crystal, space group, case, method, result
monoclinic ordered La3As1.5P0.5, "Cm, no. 8", -, SevenNet-0 (machine-learned potential), minimum optical phonon frequency ω_min at the Γ point (imaginary modes negative) 51.43 cm^-1
K2RbSc3Se6, Cm, -, DFT (r2SCAN), minimum optical phonon frequency ω_min at the Γ point (imaginary modes negative) 78.89 cm^-1; ε∞ (isotropic average) 5.725; directionally averaged long-wavelength refractive index 2.393
orthorhombic Mg2Hg2STe3, "Pmm2, no. 25", -, rVV10+SOC, minimum optical phonon frequency ω_min at the Γ point (imaginary modes negative) 18.37 cm^-1
CuInSiS4, I-4, -, DFT (PBEsol), "minimum optical phonon frequency ω_min at the Γ point (imaginary modes negative) 83.79 cm^-1; ε∞ (isotropic average) 7.226; lattice thermal conductivity at 300 K, averaged over x, y and z 7.396 W/m-K; phonon thermal conductivity perpendicular to the c-axis at 300 K 6.686 W/m-K; phonon thermal conductivity along the c-axis at 300 K 8.817 W/m-K; κl,avg (300 K, no isotope scattering) 7.433 W/m-K"
trigonal Cu3Rh2Pt, "P3m1, no. 156", -, DFT (PBEsol), minimum optical phonon frequency ω_min at the Γ point (imaginary modes negative) 51.01 cm^-1; basal-plane resistivity due to electron-phonon scattering at 300 K 14.44 μΩ cm; c-axis resistivity due to electron-phonon scattering at 300 K 20.09 μΩ cm; electron-phonon coupling parameter 0.380; mean free path of electrons at 300 K 5.018 nm
CS2, R-3c, at 2 GPa, DFT (LDA), minimum optical phonon frequency ω_min at the Γ point (imaginary modes negative) 19.23 cm^-1
orthorhombic HfSi3CGe3, "Pmm2, no. 25", -, HSEsol, minimum optical phonon frequency ω_min at the Γ point (imaginary modes negative) 22.11 cm^-1
trigonal Lu2HfN3, "P-3m1, no. 164", -, DFT (r2SCAN), minimum optical phonon frequency ω_min at the Γ point (imaginary modes negative) 100.3 cm^-1
rhombohedral Sc2In2N, "R-3m, no. 166", -, DFT (PBEsol), minimum optical phonon frequency ω_min at the Γ point (imaginary modes negative) 47.87 cm^-1
rhombohedral Mg3Nb2, "R-3m, no. 166", -, hybrid DFT (HSE06), minimum optical phonon frequency ω_min at the Γ point (imaginary modes negative) -88.76 cm^-1
tetragonal MgLu3Y2, "P4/mmm, no. 123", -, DFT (PBEsol), minimum optical phonon frequency ω_min at the Γ point (imaginary modes negative) 46.13 cm^-1
hexagonal TiNbAl, "P6_3/mmc, no. 194", applied [11-20]–[1-100] shear of +3.6%, DFT (r2SCAN), minimum optical phonon frequency ω_min at the Γ point (imaginary modes negative) 118.0 cm^-1